DFT results

Au4ClI3 (Cm), under 0.5 GPa pressure
functional: HSE06@PBE
calculated lowest direct bandgap: 2.718 eV